Calculations on an In atom (bonded to 5 O; 2.72 Å from the defect) at an O vacancy holding one H (charge +1; as H on metal; the missing O was bonded to 2 In and 1 Ga; nearest metals Ga at 1.9 Å, In at 2.1 Å, In at 2.7 Å, In at 3.5 Å and In at 3.6 Å) in amorphous InGaZnO4 with r²SCAN (remark: such values missed their lab check, which had only other elements; a learned potential made the glass) yield a ¹¹⁵In C_Q of -277 MHz and a η_Q of 0.77.